Computed values

HSEsol run on monoclinic Ca5Pb2VBr16 (space group No. 8) finished: theoretical E_gap = 3.6 eV
r2SCAN meta-GGA run on Sr23PtNb4O32 (space group Pm) finished: net magnetization = 0.0 μB/atom
HSE06+D3 run on Sn4GeTe4Se (space group R3m) finished: theoretical E_gap = 0.3 eV
evGW0 run on Si2ON2 (space group Cmc21) finished: theoretical E_gap = 8.0 eV